Simulation summary

We ran r²SCAN on Zr3Co2Pd2Sn3 (space group I-4m2) and found that its shear modulus G is 64 GPa and its Young modulus is 167 GPa. When Cs2Sr(TeO4)(TeO3) (space group P3m1) is calculated with r²SCAN, the shear modulus G is 12 GPa and the Young modulus is 32 GPa. We ran r²SCAN on LiCo2Ga (space group I4/mmm) and found that its shear modulus G is 68 GPa and its Young modulus is 172 GPa. We ran r2SCAN+rVV10 on AgCuCdGeSe4 (space group I-4) and found that its shear modulus G is 18 GPa and its Young modulus is 49 GPa. When Ti9Co8Sn3C6 (space group P4/mmm) is calculated with r²SCAN, the shear modulus G is 124 GPa and the Young modulus is 307 GPa. We ran r²SCAN on Lu3FeCo2C3 (space group P42/mmc) and found that its shear modulus G is 73 GPa and its Young modulus is 187 GPa. When RaAt2 (space group Fm-3m) is calculated with r²SCAN, the shear modulus G is 6 GPa and the Young modulus is 16 GPa. We ran r2SCAN+rVV10 on BaAgSb (space group I41md) and found that its shear modulus G is 26 GPa and its Young modulus is 65 GPa.